Calculated properties

- F-covered AlN(0001) (3 F per 4 topmost Al), surface Al atom (bonded to F and 3 N; 1.7 Å below the adsorbate-free surface's top heavy atom; one of 3 alike) beside intact adsorbed aniline, adsorption density 1.00 nm⁻²: r2SCAN on r2SCAN+rVV10 geometries (remark: the slab has an unscreened polarization field; a bond of the surface opens) ground-state Bader charge of Al 2.43 e, net Bader charge of the core-ionized aluminum atom, core-hole charge included 2.78 e, initial-state ΔBE(Al 2p3/2) range across like atoms (max − min) 0.14 eV